Simulation summary

- single Na interstitial in borosilicate glass containing four B per 15 Si atoms, defect charge +1, ensemble average over cells: HSE06 on r²SCAN geometries (remark: not checked against measurements; the glass is a bond-switching model) energy barrier to migrate 10 Å from the most stable site 0.49 eV
- amorphous indium gallium zinc oxide with an atomic ratio of In:Ga:Zn = 5:1:6, O atom (bonded to 2 In and 2 Zn; 2.86 Å from the defect) at an O vacancy (charge +2; the missing O was bonded to 4 In; nearest metals In at 1.7 Å, In at 2.1 Å, In at 2.3 Å, In at 2.5 Å and Zn at 3.2 Å): LAK on r²SCAN geometries (remark: such values missed their lab check; a learned potential made the glass; includes a lasting rearrangement of the glass) ¹⁷O quadrupole coupling C_Q (eQV_zz/h) 1.96 MHz